Calculated properties

- SnZnTi2 (#123): HSEsol computed bandgap 0.0 eV
- CdSnS2 (#156), at the lattice parameters of SnHgS2: DFT-HSE06 (remark: doubtful: it relaxed to a cell whose proportions differ from the given one's by over 8%) computed bandgap 0.0 eV
- In4AlPAs4 (Imm2): GW (G0W0@PBE) computed bandgap 0.8 eV
- tetragonal zircon bismuth vanadium tetraoxide (#141), +0.75% (001) biaxial strain: HISS computed bandgap 4.5 eV
- NiAl (Imma): DFT-HSE06 computed bandgap 0.0 eV [experiment: NiAl (CsCl structure, Pm-3m): band gap 0 eV (metallic, no gap)]
- Hg2Cd2SeTe3 (Amm2): DFT-HSE06 computed bandgap 0.4 eV
- TiBe5 (#191): HISS computed bandgap 0.0 eV
- AlCu2Ca (#166): HSE12 computed bandgap 0.0 eV